Fe7RhN2 (space group Fm-3m, #225)
functional: r²SCAN
states at the Fermi level per eV per atom of its element (Fe 3d): 0.65
states at the Fermi level per eV per atom of its element (Rh 4d): 0.61
states at the Fermi level per eV per atom of its element (N 2p): 0.11

CaAg2Au4 (space group I4/mmm, #139)
functional: HSE06
theoretical band gap: 0.0 eV

TiPt2 (space group Cmcm, #63)
functional: r²SCAN
field gradient Vzz (Ti): 0.79 ×10²¹ V/m²
field gradient's asymmetry (Ti): 0.73
quadrupole coupling size (Ti): 4.74 MHz
highest NQR line (Ti): 0.958 MHz

Sr3ReO6 (space group P2_1/c, #14)
functional: r²SCAN
energy of formation: -2.7 eV per atom